Simulation summary

O interstitial close to the Si(001)/Si₄O₅N₂ interface, amorphous Si₄O₅N₂ layer, 0.1 Å away from interface 1, bonded to 2 silicon atom(s) when the charge is 0 and 2 when it is -2 by HSE06 (remark: one site in one model; one charge is only metastable; its rebonding leaves an atom further out short of a bond; this method missed its lab check) -> thermodynamic transition level ε(0/-2) relative to the valence band maximum of amorphous Si₄O₅N₂ 4.80 eV, trap depth below the conduction band of amorphous Si₄O₅N₂, 0/-2 transition 1.20 eV